Simulation summary

When La2NiGa8 (Cmmm) is calculated with BEEF-vdW, the D(E) averaged from about 0.4 eV below to about 0.4 eV above EF is 0.433 states/eV per atom. When a lead atom occupying a niobium lattice site in D022 niobium trialuminide (I4/mmm) (1 in 9) is calculated with hybrid DFT (HSE06), the D(E) averaged from about 0.4 eV below to about 0.4 eV above EF is 0.210 states/eV per atom. We ran WC on Hf₂Cr₃Mn (R-3m) and found that its D(E) averaged from about 0.4 eV below to about 0.4 eV above EF is 0.841 states/eV per atom. We ran revTPSS on Nb substituting for Mo in α-MoB2 (P6/mmm) (12.5% Nb) and found that its D(E) averaged from about 0.4 eV below to about 0.4 eV above EF is 0.479 states/eV per atom.